crystal, space group, system, theory, remark, result, measured
Ba5Al5Pb, P-6m2, r2SCAN-optimized geometry, PBEsol + Boltzmann transport with a constant mean free path, the same calculation in r2SCAN missed its lab check, "weak-field ordinary Hall coefficient at 295 K with the magnetic field along the a axis 14.8 ×10⁻¹⁰ m³/C; ordinary Hall coefficient R_0 in the low-field limit (T = 295 K, H ∥ c, negative for electrons) 5.41 ×10⁻¹⁰ m³/C; direction-averaged ordinary low-field Hall coefficient R_H at 295 K (negative for electrons) 11.7 ×10⁻¹⁰ m³/C", -
vacant O site near the boundary between non-crystalline Al2O3 and non-crystalline InGaZn4O7, -, "5.0 Å from interface 1 in a-InGaZn4O7, coordinated by 1 Ga and 3 Zn", hybrid DFT (HSE06), one site in one model, "integrated spin density in charge state +1 1 Bohr magnetons; minimum Ga-Zn distance across the vacancy (q = +1) 2.65 Å; largest atomic Hirshfeld spin population, on Ga, charge state +1 0.34 Bohr magnetons", -
gas-phase dissociative electron attachment e⁻ + GeH2Et2 → GeHEt2⁻ + H, -, -, ωB97M-V//ωB97X-D3(BJ), not checked against measurements, thermodynamic threshold (T = 0 K) 2.23 eV, -
amorphous Al2O3 with 7.2 OH per nm², -, "reaction O-H* + EtI → O-C2H5* + HI (EtI = iodoethane), 1.11 nm² cell, gas at 10 Pa", transition-state theory on r2SCAN+rVV10, this method missed its lab check on sticking probabilities; one patch of a glass that a learned potential made; other bonds change too; the slab has a lower form, "lg(r_net / s⁻¹) per site, competing pathways excluded, T = 150 °C -2.5; lg(r_net / s⁻¹) per site, competing pathways excluded, T = 250 °C -2.1; lg(r_net / s⁻¹) per site, competing pathways excluded, T = 350 °C -1.8; lg(r_net / s⁻¹) per site, competing pathways excluded, T = 450 °C -1.6", -
(0001)-oriented β-Si3N4 with surface concentrations of 6.0 × 10¹⁴ NH2/cm² and 6.0 × 10¹⁴ NH/cm², -, "Zr atom (in Cl3Zr; bonded to 3 Cl, and to 4 N of the surface) of the adsorbed product of the step N-H* + ZrCl4 → N-ZrCl3* + HCl, surface coverage 0.67 nm⁻²", r2SCAN ΔSCF on r2SCAN+rVV10 geometries, not checked against measurements; the product may have lower forms; less sure for a transition metal in a compound, initial-state part of BE(Zr 3d5/2) − BE(3d5/2 of Zr bonded to 4 Cl in ZrCl4 gas) -2.45 eV, -
amorphous Ga-Zn-O with Ga:Zn = 1:1, -, "O atom (bonded to 1 Ga and 2 Zn; 3.30 Å from the defect) at an O vacancy (charge 0; the missing O was bonded to 2 Ga and 1 Zn; nearest metals Zn at 1.6 Å, Ga at 1.6 Å, Ga at 2.7 Å, Zn at 3.7 Å and Ga at 3.7 Å)", DFT (r2SCAN), not checked against measurements; a learned potential made the glass; with the core hole its sign may differ, initial-state O 1s binding energy relative to the average for oxygen in the defect-free film -0.37 eV; initial-state O 1s core-level binding energy shift relative to the same atom in the defect-free structure -0.06 eV, -
"Si(100)-(2×1), with one H on each dimer atom", -, "etch step (*Si)2Si(OH)2 + HF(g) → (*Si)SiF(OH)2 + *SiH (HF breaking the Si-Si back bond; once the site has reacted with 1 H2O), 1.18 nm² cell", ωB97M-V//r2SCAN+rVV10 with a CCSD(T) cluster correction, not checked against measurements, adsorption energy before reaction (negative if bound) -0.39 eV; energy of the product relative to the separated reactants -1.29 eV, -
decomposition of adsorbed Mo(N(CH3)2) to an adsorbed Mo atom and adsorbed N(CH3)2 on the Si-terminated (110) surface of Mo5Si3, -, -, optB88-vdW//rev-vdW-DF2, the same calculation in rev-vdW-DF2 missed its lab check, reaction barrier measured from the adsorbed reactant 1.36 eV, -
PH(a) → H(a) + P(a) dissociation step on the Ru(0001) facet, -, -, rev-vdW-DF2, this method missed its lab check, reaction barrier measured from the adsorbed reactant 0.12 eV, -
reaction Pt(acac)2(g) + SiH4(g) → PtSi(s) + 2 CH3C(O)CHCCH2(g) + H2(g) + 2 H2O(g), -, acac: acetylacetonate, CCSD(T) with measured sublimation enthalpies and rev-vdW-DF2's formation energy of the solid, -, ΔH_rxn(298 K) 0.07 eV, -
"GaEt3 adsorbed on Si0.5Ge0.5(100)-(2×1), with one Cl on each dimer atom", -, "molecular adsorption, coverage 0.82 nm⁻²", r2SCAN+rVV10, "one random arrangement of the alloy; at best metastable, as a reacted form is lower in r2SCAN+rVV10", net atoms-in-molecules (Bader) charge on the adsorbate -0.01 e; vacuum energy level shift on adsorption 0.10 eV, -
NiSi2, Fm-3m, "(221) surface, outer planes as cut: Ni/Si2/Ni/Si2 at depths of 0.0/0.5/0.9/1.4 Å", optB88-vdW//rev-vdW-DF2, not checked against measurements, workfunction 4.88 eV, NiSi2 (Fm-3m): work function 5.03 eV